Calculated properties

TaVNi4 (Pmmn) by vdW-DF-cx -> density of states within about 0.4 eV of the Fermi energy 0.647 states/eV per atom